Crystal	Method	d(V)_min at the bottom of the step [angstrom]	qB at the foot of the step [e]	Unsigned Hirshfeld atomic spin moment at the foot of the step [μB]
lone Ru adatom at a step of V(110) whose edge runs along a close-packed row	DFT-PBEsol	2.23	-1.05	0.00